{"compound": "Si(100)-2×1 saturated with one OH and one H per dimer (OH groups aligned on one side of the row)", "system": "cell's unreacted Si-H bonds (3, held in place) around the step O-H* + HfCl4 → O-HfCl3* + HCl, in-plane cell area of 1.2 nm²", "method": "PBEsol Born charges", "remark": "not checked against measurements; rough, from few k-points", "summed IR stretch intensity (before the step, E ⊥ surface) [km/mol]": 41}